Simulation summary

LDA run on LaYTl2TeS3 in #6 (remark: doubtful: it includes the strain energy of another functional's geometry) finished: formation enthalpy = -1.38 eV atom⁻¹